Simulation summary

transition-state theory on r2SCAN+rVV10 run on methyl-terminated amorphous SiO2 with residual OH (2.8 Si-CH3 and 1.4 OH per nm²), a model of SiOCH, H2 adsorbed on a full inhibitor layer of bis(dimethylamino)dimethylsilane (bound by SiMe2(NMe2)2 + H* → SiC4H12N* + C2H7N; 0.7 per nm²), 1.45 nm² periodic slab, gas held at 10 Pa (remark: this method missed its lab check on layers' densities and losses; one patch of a glass that a learned potential made; the slab may have a lower form) finished: base-10 logarithm of the equilibrium fractional coverage of the intact adsorbate at 250 °C, without reactions = -7.7
transition-state theory on optB88-vdW//r2SCAN+rVV10 run on TiN (100), bare, bis(tert-butylimido)bis(dimethylamido)molybdenum adsorbed on a full inhibitor layer of acetic acid (bound by AcOH → C2H3O2* + ½ H2; 5.6 per nm²), less one molecule per cell,, 1.78 nm² periodic slab, gas held at 10 Pa (remark: not checked against measurements; with estimated vibrations) finished: base-10 logarithm of the equilibrium fractional coverage of the intact adsorbate at 250 °C, without reactions = -3.3